Within r²SCAN+rVV10, tetragonal WCoPt₂(100) (I4/mmm) (7.5 Å film) (remark: doubtful: it includes the strain energy of another functional's geometry) is found to have a surface energy of 2.83 J/m².
Within DFT-PBEsol, orthorhombic MgZnTe₂(010) (Pna2₁) (17.7 Å film) is found to have a surface energy of 0.30 J/m².
rhombohedral Mg₂Cd₂S₃Te(112̄0) (R3m) (4.2 Å film) was studied in MACE-MPA-0 (machine-learned potential), where its surface energy equals 0.25 J/m².
cubic ScNi₂Ga(110) (Fm3̄m) (10.5 Å film) was studied in HSE12s (remark: doubtful: it includes the strain energy of another functional's geometry), where its surface energy equals 1.47 J/m².
Within PET-OMAD-S (machine-learned potential), tetragonal Ti₃Ag(100) (P4/nmm) (7.2 Å film) (remark: doubtful: the cells may differ in a second way, such as a distortion that only some of them made, so their differences needn't come from the stated change) is found to have a surface energy of 1.93 J/m².
pyrite-type rhodium dioxide(110) (3.4 Å film) was studied in DFT-r2SCAN, where its surface energy equals 1.71 J/m².
monoclinic Y₂Cr₂C₃(010) (C2/m) (6.7 Å film) was studied in MACE-MPA-0 (machine-learned potential), where its surface energy equals 1.97 J/m².
orthorhombic In₄GaAs₄Sb(010) (Imm2) (8.6 Å film) was studied in DFT-PBEsol, where its surface energy equals 0.50 J/m².
The (10-10) surface of Mg2RuGa (P63/mmc) (3.7 Å film) was studied in DFT-PBEsol, where its surface energy equals 1.32 J/m².
Within DFT-r2SCAN, cubic Nb₃Cr(110) (Fm3̄m) (4.5 Å film) is found to have a surface energy of 2.30 J/m².
tetragonal BaPt₄In₆(001) (I4̄2m) (10.0 Å film) was studied in DFT-HSE06 (remark: doubtful: it includes the strain energy of another functional's geometry), where its surface energy equals 1.10 J/m².
hexagonal YNi₂Ge(101̄0) (P6₃/mmc) (3.5 Å film) was studied in HSEsol (remark: doubtful: it includes the strain energy of another functional's geometry), where its surface energy equals 2.09 J/m².
trigonal Ca₂SnTe₃(101̄0) (P3̄m1) (11.6 Å film) was studied in DFT-HSE06, where its surface energy equals 0.64 J/m².
The (110) surface of CaLaPdAu (F-43m) (12.7 Å film) was studied in SevenNet-0 (machine-learned potential), where its surface energy equals 0.44 J/m².
Within r²SCAN+rVV10, the (10-10) surface of Nb2V3Al (P63/mmc) (4.2 Å film) is found to have a surface energy of 2.95 J/m².
Within MACE-MPA-0 (machine-learned potential), tetragonal VPtGa(110) (I4mm) (3.9 Å film) is found to have a surface energy of 1.56 J/m².
Within DFT-PBEsol, tetragonal HfZrSi₂(110) (P4/mmm) (5.3 Å film) is found to have a surface energy of 1.25 J/m².
Within BEEF-vdW, tetragonal TiNbCN(110) (I4₁md) (7.7 Å film) (remark: doubtful: it includes the strain energy of another functional's geometry) is found to have a surface energy of 2.99 J/m².
The (001) surface of Mg8Rh2Au (C2/m) (12.4 Å film) was studied in BEEF-vdW (remark: doubtful: it includes the strain energy of another functional's geometry), where its surface energy equals 1.19 J/m².
Within DFT-r2SCAN, the (010) surface of Pd3As2 (Ibam) (20.5 Å film) is found to have a surface energy of 0.64 J/m².
Within SevenNet-l3i5 (machine-learned potential), trigonal FeCo₃(101̄0) (P3̄m1) (4.2 Å film) is found to have a surface energy of 2.03 J/m².
Within DFT-PBEsol, tetragonal Na₄SnSe₄(001) (P4̄2₁c) (3.6 Å film) is found to have a surface energy of 0.30 J/m².
monoclinic Sr₃In₄Ge₂(110) (C2/m) (4.3 Å film) was studied in DFT-PBEsol, where its surface energy equals 0.72 J/m².
Within DFT-PBEsol, rhombohedral V₃PO₇(112̄0) (R3m) (8.0 Å film) is found to have a surface energy of 1.36 J/m².
Within DFT-r2SCAN, monoclinic Au₄GeBi₂(110) (P2₁/m) (9.0 Å film) (remark: doubtful: it includes the strain energy of another functional's geometry) is found to have a surface energy of 0.35 J/m².
tetragonal magnesium sulfate(110) (I4₁/amd) (4.7 Å film) was studied in DFT-HSE06, where its surface energy equals 0.35 J/m².
Within optB88-vdW, cubic TaMn(110) (Pm3̄m) (8.6 Å film) (remark: doubtful: it includes the strain energy of another functional's geometry) is found to have a surface energy of 3.20 J/m².
Within DFT-r2SCAN, orthorhombic SrMg₂Pt(001) (Cmcm) (16.2 Å film) is found to have a surface energy of 0.76 J/m².
The (100) surface of Nb3N (Pnma) (5.5 Å film) was studied in DFT-HSE06 (remark: doubtful: it includes the strain energy of another functional's geometry), where its surface energy equals 2.40 J/m².
Within DFT-r2SCAN, tetragonal Sr₅Mg₄Zn(101) (P4/mmm) (4.0 Å film) (remark: doubtful: it includes the strain energy of another functional's geometry) is found to have a surface energy of 0.62 J/m².
rhombohedral Mg₂SeTe(112̄0) (R3m) (19.7 Å film) was studied in revTPSS (remark: doubtful: it includes the strain energy of another functional's geometry), where its surface energy equals 0.35 J/m².
Within EAM (force field), tetragonal ZrAg₅(110) (P4/mmm) (8.3 Å film) is found to have a surface energy of 1.15 J/m².